First-principles data

boron nitride (BN) [Fmm2], +5.4% shear strain between [001] and [010]
functional: GFN1-xTB (tight binding)
strain energy: -0.004 meV/atom
stress in shear: -0.001 GPa

BaSr [Pm-3m]
functional: DFT (LDA)
V/N: 51.3 Å³ per atom